r²SCAN gives interstitial O in amorphous InGaZnO4 (at a site where it rests at charge 0 as a peroxide ion, with O bonded to Ga at 1.94 Å, Ga at 2.32 Å, and O bonded to Ga at 1.89 Å, Zn at 2.27 Å, Zn at 2.36 Å) (remark: a learned potential made the glass; not checked against measurements, and a related check on crystals missed; a single hole may be bound too weakly; one site in one model) a (−/0) defect level below the bottom of the conduction band of 0.68 eV, a (2−/−) defect level below the bottom of the conduction band of 1.21 eV, a (−/0) defect level above the top of the valence band of 0.76 eV and a (2−/−) defect level above the top of the valence band of 0.23 eV. rev-vdW-DF2 gives SiH$_{2}$OH on the (110) surface of tungsten a nearest-neighbour Si_ads–W_surf distance of 2.50 Å, a nearest-neighbour H_ads–W_surf distance of 1.82 Å, an intra-adsorbate O–H bond length of 0.97 Å, an intra-adsorbate O–Si bond length of 1.65 Å and a d$_{max}$(Si-H) within the adsorbate of 1.81 Å. HSE predicts that the (H$_{\mathrm{i}}$ + W$_{\mathrm{Hf}}$) complex in monoclinic HfZrO$_{4}$ (Pc, no. 7) (ordered phase of the alloy, minimum-energy defect configuration at each q) (remark: not checked against measurements) has a (−/0) defect level above the top of the valence band of 4.16 eV, a pressure coefficient of the (0/-1) charge transition level with respect to the valence band edge of 32 meV/GPa and a pressure derivative of the (0/-1) level depth below the conduction-band minimum of -22 meV/GPa. PBEsol on HSE06 geometries gives Au$_{\mathrm{i}}$ in α-quartz SiO$_{2}$ (charge 0, spin 1/2, about C1 symmetry, nucleus: O with 2 Si at 1.63 to 1.64 Å and 1 Au at 2.33 Å, 2.33 Å from the atom with the most spin) (remark: this charge is never the stable one) a ¹⁷O isotropic hyperfine coupling constant of -44.2 MHz, an anisotropic ¹⁷O hyperfine coupling constant b (A∥ = a + 2b) of -6.87 MHz, a ¹⁷O quadrupole coupling constant of -4.95 MHz and an atomic spin population (Voronoi partitioning) of 0.051 electrons. B2GP-PLYP-D3(BJ)//ωB97X-D3(BJ) gives the gas-phase dissociative ionization e⁻ + WPhCl5 → WPhCl4⁺ + Cl + 2 e⁻ (remark: not checked against measurements) a thermochemical threshold at 0 K of 9.65 eV. rev-vdW-DF2 predicts that H$_{2}$ on the (10$\bar{1}$1) surface of ruthenium (remark: some starts fell apart, so it may be short-lived) has a change in zero-point vibrational energy (ZPVE) upon adsorption of 0.08 eV, a net charge of the adsorbed species by Bader analysis of -0.05 e, an adsorption-induced work function change at a coverage of one adsorbate per 0.93 nm² of -0.18 eV and a largest harmonic frequency of the adsorbed species of 2456 cm-1. CCSD(T)//ωB97X-D3(BJ) predicts that the gas-phase ion-pair formation e⁻ + Al(SiMe3)Cl → Al(SiMe3)⁺ + Cl⁻ + e⁻ (remark: not checked against measurements) has a thermochemical threshold at 0 K of 7.08 eV. r2SCAN + one-dimensional multiphonon theory with HSE06 coupling gives interstitial N in monoclinic HfO2 (P21/c) (net spin 0 μB at charge +1 and 1 μB at charge 0, in a metastable form at charge +1) (remark: a lower electronic state was found; one vibration describes it poorly; from an extrapolated curve; other routes probably dominate; such values missed their lab check badly, and real capture can be far faster) a σ$_{n}$(T = 300 K) for direct multiphonon capture of an electron at a defect of charge +1 of 8.9e-18 cm². r2SCAN + Landauer transport predicts that the Σ73 (981)[-111] symmetric tilt grain boundary in bcc Mo (remark: this method missed its lab check) has a specific resistance of 0.500 fΩ m², a ⟨R⟩, average electron reflection probability of 36.8 % and a Landauer–Büttiker conductance per unit area of 0.7357 ×10¹⁵ S/m². r2SCAN-D4//ωB97M-V predicts that the gas-phase reaction BiBr3 + H2O → BiBr2(OH) + HBr (remark: not checked against measurements; the saddle lies below the separated products; the barrier from the reactants' complex may be much higher) has an enthalpy of activation at 298 K (one step, relative to separated reactants) of 41.4 kJ mol⁻¹. ωB97M-V//ωB97X-D3(BJ) gives the gas-phase dissociative electron attachment e⁻ + GeH(GeH3) → Ge(GeH3) + H⁻ (remark: not checked against measurements) a thermochemical threshold at 0 K of 2.11 eV. HSE predicts that V_O in amorphous In-Ga-Zn-O (In:Ga:Zn = 1:4:1 at. ratio) (averaged over sites, E$_{F}$ = CBM, ½O$_{2}$ reference) (remark: a learned potential made the glass; not checked against measurements; some of its traps are shallow in r2SCAN, and may ionise in a larger cell) has a charged-state formation energy (q = 0) of 3.71 eV. LC-ωPBE-D3(BJ)/SMD//B3LYP-D4 gives Si–Si bond cleavage in the silicon cluster model SiH$_{2}$(SiH$_{3}$)-SiH$_{3}$ by OH⁻ in the presence of N(CH$_{3}$)$_{4}$⁺ in aqueous solution (microsolvated by 3 additional H2O, c(preassociated etchant) = 1 mol/L, associative path) (remark: this method missed its lab check; no saddle was found, so a constrained structure stands in for it) a relative Gibbs energy of TS2 (Si-Si cleavage, 25 °C, separated reactants = 0) of 69.4 kJ mol⁻¹. GGA-PBEsol gives Ca$_{3}$Hf$_{2}$O$_{7}$ (Ruddlesden-Popper) ((001) film at +2% biaxial strain, space group Cmc21, the ideal Ruddlesden-Popper cell's axes a ≤ b) (remark: the same calculation in PBEsol on the r2SCAN+rVV10 structure missed its lab check) an optical dielectric constant ε$_{opt}$ (E ∥ a) of 4.22, an electronic dielectric constant ε$_{∞}$ along b of 4.22 and a high-frequency dielectric constant along c of 4.11. r2SCAN (VASP) predicts that S on C's site at the double Shockley stacking fault (6,2) on (0001) in SiC (P63mc) (4H polytype, Zhdanov numbers counted towards the Si face, charge 0, relative to its hexagonal site in the bulk) (remark: not checked against measurements; the charge may not stay on the guest; a lower structure may be missing) has a segregation energy in a cubic-stacked layer 0.9 Å from the fault centre towards the cation face of -0.918 eV, a site energy at 1.6 Å from the fault center toward the anion face (cubic stacking) of -0.917 eV, a segregation energy in a cubic-stacked layer 3.5 Å from the fault centre towards the cation face of -0.780 eV, a site energy at 4.1 Å from the fault center toward the anion face (cubic stacking) of -0.806 eV and a site energy at 14.2 Å from the fault center toward the anion face (cubic stacking) of 0.034 eV. rev-vdW-DF2 gives an ordered monolayer of the alkene C14H28 (Si-H* + R-CH=CH2 → Si-CH2CH2R*, R = dodecyl) on H-capped Si(111) (every first-layer Si bearing a single H) (3.13 molecules per square nanometre, with 2 in the computational cell) a tail gauche bond count of 0 per cell, a ⟨N$_{bonds}$⟩ (molecule–surface) of 1 per molecule and an avg. bond length, adsorbate C to substrate Si of 1.92 Å. ωB97M-V/SMD//B3LYP-D4 predicts that HF-mediated Sn–O bond scission in the SnO$_{2}$ model cluster Sn(OH)$_{3}$-OSn(OH)$_{3}$ in water (1 further explicit water, etchant at 1 mol/L, a path on which the metal first binds the new group) (remark: this method missed its lab check; includes the metal's uptake of water; the metal may hold too few waters; forms with a further bridge, which can be much lower, were left out) has an electronic energy of the reactant complex relative to the isolated reactants of -65.0 kJ mol⁻¹, an electronic energy of the first transition state (Sn–F bond formation with hydrogen transfer) with respect to the isolated reactants of -58.8 kJ mol⁻¹, an electronic energy of the intermediate (bond intact, new non-water ligand on the metal) relative to separated reactants of -126.4 kJ mol⁻¹, a second-step (Sn–O bond scission) transition-state electronic energy relative to the reactants at infinite separation of -75.6 kJ mol⁻¹ and an electronic energy of the post-reaction complex with respect to the separated reactants of -74.6 kJ mol⁻¹. r2SCAN+rVV10 predicts that one He atom on free-standing graphene with a divacancy (at the transition state for passing through) has a distortion energy of the sheet of 0.38 eV and a total m$_{spin}$ of 0.00 Bohr magnetons.